Calculations on tetragonal MgZn2SbS4 (space group I-42m) with vdW-DF3-opt1 yield a formation energy per atom of -0.64 eV/atom. With PET-OMat-S (machine-learned potential), we obtain for trigonal thallium lead chloride Tl2PbCl6 (space group P-3m1) a formation energy per atom of -1.03 eV/atom. With HSE06, we obtain for monoclinic Ca4TeSBr2 (space group P2/m) a formation energy per atom of -1.68 eV/atom. With r²SCAN-L, we obtain for ScTiSnN (space group P-3m1) a formation energy per atom of -1.22 eV/atom. Calculations on monoclinic SbGa3NAs3 (space group Pm) with PBEsol yield a formation energy per atom of -0.02 eV/atom. With r²SCAN, we obtain for orthorhombic zirconium titanium nitride Zr2TiN (space group Immm) a formation energy per atom of -1.05 eV/atom. With HSE06, we obtain for monoclinic B5P2AsBi2 (space group C2) a formation energy per atom of 0.18 eV/atom. With LDA, we obtain for monoclinic NiCu3Ag intermetallic (space group Cm) (remark: doubtful: it includes the strain energy of another functional's geometry) a formation energy per atom of 0.10 eV/atom. Calculations on LuFeNO (space group P4/mmm) with PBEsol yield a formation energy per atom of -1.43 eV/atom. Calculations on monoclinic Cs3Rb3Cl2Br4 (space group C2) with r²SCAN+D3(BJ) yield a formation energy per atom of -2.20 eV/atom. With PBEsol, we obtain for rhombohedral cobalt silicide Co3Si2 (space group R-3m) a formation energy per atom of -0.47 eV/atom. Calculations on tetragonal TiAg2In4 intermetallic (space group P4/mmm) with PET-MAD-S 1.6 (machine-learned potential) yield a formation energy per atom of -0.09 eV/atom. Calculations on tetragonal TaRh2Zn intermetallic (space group I4/mmm) with PBEsol yield a formation energy per atom of -0.59 eV/atom. With r²SCAN, we obtain for orthorhombic yttrium indium selenide YInSe2 (space group Amm2) a formation energy per atom of -1.41 eV/atom. Calculations on V2Ga3 (space group C2/m) with PBEsol yield a formation energy per atom of -0.19 eV/atom. With PBEsol, we obtain for Na2Li2BaP2 (space group R-3m) a formation energy per atom of -0.67 eV/atom.